Computed values

With r2SCAN meta-GGA, we obtain for the (101) surface of ScPdGa (Pnma) (ending in Ga over Pd) a surface energy of 1.38 J/m². Calculations on a monoclinic C₆H₅Br₃Se(010) slab (C2/c) (terminated by half a layer of Br, with 2 Se beneath) with r2SCAN+rVV10 yield a surface energy of 0.17 J/m². Calculations on the (010) surface of orthorhombic SiAs2 (Pbam) (ending in As over 2 As) with r2SCAN+rVV10 yield a surface energy of 0.17 J/m². Calculations on a tetragonal NdNi₂Sn₂(101) slab (P4/nmm) (Nd-terminated, with NiSn beneath) with r2SCAN meta-GGA yield a surface energy of 1.31 J/m². Calculations on a Cr3Si-type V₃Pt(100) slab (terminated by half a layer of V, with V₂Pt beneath) with r2SCAN meta-GGA yield a surface energy of 2.85 J/m². Calculations on an orthorhombic AuSn(100) slab (Pnma) (Sn-terminated, with Au beneath) with r2SCAN meta-GGA yield a surface energy of 0.67 J/m². Calculations on a monoclinic Ba₂Ni₂ClF₇(010) slab (P2₁/m) (terminated by half a layer of F, with Ba₂Ni₂ClF beneath) with r2SCAN+U yield a surface energy of 0.63 J/m². Calculations on a zincblende AlAs(110) slab (F4̄3m) (AlAs-terminated, with AlAs beneath) with r2SCAN meta-GGA yield a surface energy of 0.86 J/m². Calculations on an A15 Nb₃Te(100) slab (terminated by half a layer of Nb, with Nb₂Te beneath) with r2SCAN meta-GGA yield a surface energy of 1.90 J/m². With r2SCAN meta-GGA, we obtain for an orthorhombic Sm(SeO₃)Cl(101) slab (Pnma) (O-terminated, with Se beneath) a surface energy of 0.50 J/m². Calculations on an orthorhombic ZrPtGe(210) slab (Pnma) (Ge-terminated, with Zr beneath) with r2SCAN meta-GGA yield a surface energy of 1.55 J/m². Calculations on the (001) surface of Y2AlSi2 (Immm) (ending in Y over AlSi2) with r2SCAN meta-GGA yield a surface energy of 1.88 J/m².